| Formula | Space group | System | Theory | Lowest Γ-point phonon frequency excluding acoustic modes (imaginary reported as negative) [1/cm] |
|---|---|---|---|---|
| Cu4Si | I-42m | - | DFT (PBEsol) | 52.00 |
| Ga3Al2P2Sb3 | R3m | ε_biax = +0.5% in the (0001) plane | r2SCAN meta-GGA | 38.23 |